{"formula": "pyrite-type OsS2", "sg": "Pa-3", "lab value": "formation enthalpy -145 kJ/mol (cubic, 298 K)", "xc": "HSE06, corrected for spin-orbit coupling", "energy of formation [eV per atom]": -0.52}
{"formula": "defect chalcopyrite ZnGa2Se4", "sg": "I-4", "xc": "r2SCAN+D3", "energy of formation [eV per atom]": -0.77}